Relaxed structures from a DFT study of Mo on Ge's site in GeO2 (P42/mnm)

They can include metastable forms, forms that only their symmetry keeps from distorting, and reference structures, such as a clean host or a free molecule. Many lattices were held, and may come from another functional. Learned potentials proposed many of the starting structures, and made any amorphous part.

A supercell with the defect (47 Ge, 1 Mo and 96 O atoms, net moment 2 μB), relaxed in HSE06:
144
Lattice="0 8.8233 8.6103 8.8233 0 -8.6103 0 8.8233 -8.6103" pbc="T T T"
O 7.464 7.464 -14.342
O 7.973 5.271 -12.916
Ge 6.62 6.62 -12.909
O 5.27 7.973 -12.916
O 7.967 9.679 -12.883
Ge 8.82 4.412 -11.482
O 7.47 7.47 -11.47
Ge 4.411 8.82 -11.482
O 5.76 10.177 -11.475
O 7.47 11.887 -11.475
O 7.967 5.262 -10.043
Ge 6.616 6.616 -10.043
O 5.261 7.968 -10.043
O 3.555 9.678 -10.047
O 7.968 9.679 -10.036
Ge 6.614 11.033 -10.043
O 5.265 12.381 -10.048
O 7.968 14.092 -10.047
O 7.479 3.044 -8.61
Ge 4.412 4.411 -8.61
Ge 8.822 4.408 -8.611
O 5.761 5.761 -8.61
O 3.044 7.479 -8.61
O 7.469 7.469 -8.61
Ge 4.408 8.822 -8.61
O 5.76 10.177 -8.611
O 7.469 11.887 -8.61
Ge 6.608 2.215 -7.159
O 5.264 3.559 -7.176
O 3.56 5.264 -7.176
O 7.968 5.261 -7.178
Ge 2.215 6.608 -7.159
Ge 6.616 6.616 -7.178
O 5.261 7.968 -7.178
O 3.555 9.678 -7.173
O 7.968 9.679 -7.184
Ge 6.614 11.033 -7.178
Ge 2.229 11.052 -7.161
O 5.265 12.381 -7.173
O 7.969 14.092 -7.173
Ge 6.594 15.418 -7.161
O 7.938 0.885 -7.067
O 0.886 7.937 -7.065
O 7.47 7.469 -5.75
O 5.742 1.367 -5.725
O 3.061 3.061 -5.741
O 7.456 3.081 -5.725
Ge 4.412 4.412 -5.735
Ge 8.82 4.411 -5.738
O 1.368 5.741 -5.724
O 5.763 5.763 -5.741
O 3.082 7.455 -5.724
Ge 0 8.823 -5.689
Ge 4.411 8.82 -5.738
O 1.359 10.183 -5.732
O 5.76 10.177 -5.746
O 3.066 11.889 -5.732
O 7.469 11.887 -5.746
Ge 4.411 13.235 -5.74
O 5.757 14.581 -5.732
Ge 6.614 2.21 -4.296
O 5.264 3.559 -4.302
O 3.56 5.263 -4.301
O 7.973 5.271 -4.305
Ge 2.21 6.613 -4.296
Ge 6.62 6.62 -4.311
O 0.856 7.967 -4.273
O 5.271 7.973 -4.305
O 3.552 9.674 -4.306
O 7.967 9.679 -4.338
Ge 2.203 11.027 -4.299
Ge 6.613 11.033 -4.314
O 0.851 12.376 -4.306
O 5.263 12.383 -4.309
O 3.559 14.087 -4.309
O 3.066 3.066 -2.879
Ge 4.412 4.412 -2.871
O 1.354 5.76 -2.864
O 5.757 5.758 -2.879
O 3.063 7.47 -2.864
O 7.464 7.464 -2.878
Ge 4.412 8.827 -2.872
O 1.353 10.177 -2.86
O 5.741 10.192 -2.886
O 3.061 11.884 -2.869
O 7.455 11.906 -2.886
Ge 0.003 13.236 -2.872
Ge 4.412 13.235 -2.875
O 1.367 14.566 -2.885
O 5.763 14.586 -2.869
O 3.081 16.279 -2.886
Ge 0 8.823 -2.849
O 7.937 9.709 -1.546
Ge 6.609 11.038 -1.452
Ge 2.216 15.431 -1.451
O 0.885 16.761 -1.543
Ge 2.229 2.229 -1.449
O 0.854 3.555 -1.437
O 3.558 5.265 -1.437
Ge 2.209 6.614 -1.433
Ge 6.594 6.595 -1.449
O 0.855 7.968 -1.426
O 5.268 7.969 -1.437
O 3.562 9.679 -1.433
Ge 2.207 11.031 -1.433
O 0.856 12.385 -1.433
O 5.264 12.383 -1.434
O 3.56 14.087 -1.434
Mo 0 0 0
O 1.39 1.391 0
O 3.076 3.076 0
Ge 4.412 4.412 0
O 5.747 5.747 0
O 1.354 5.76 0
O 7.432 7.433 0
O 3.064 7.469 0
Ge 0 8.823 0
Ge 4.415 8.825 0
O 1.354 10.178 0
O 5.779 10.167 0
O 3.062 11.885 0
Ge 0.001 13.238 0
O 1.344 14.603 0
O 0.854 3.555 1.437
O 3.558 5.266 1.437
Ge 2.209 6.614 1.433
O 0.855 7.968 1.426
O 5.268 7.969 1.437
O 3.562 9.679 1.433
Ge 2.207 11.031 1.433
O 0.856 12.385 1.433
Ge 0 8.823 2.849
O 1.353 5.76 2.864
O 3.063 7.47 2.864
Ge 4.412 8.826 2.872
O 1.354 10.177 2.86
Ge 0.003 13.236 2.872
Ge 2.21 6.613 4.296
O 0.856 7.967 4.273
O 3.553 9.674 4.306
Ge 2.203 11.027 4.299
O 0.85 12.376 4.305
Ge 0 8.824 5.689
O 1.359 10.183 5.732
